Computed values

PET-MAD-S 1.6+D3(BJ) (machine-learned potential) predicts that ordered AlTe0.5Se0.5 [#160] has a lowest q = 0 optical phonon frequency ν_opt (minus sign if imaginary) of 57.96 cm^-1.
SevenNet-l3i5 (machine-learned potential) gives CoAl3 [#136] a lowest q = 0 optical phonon frequency ν_opt (minus sign if imaginary) of 33.30 cm^-1.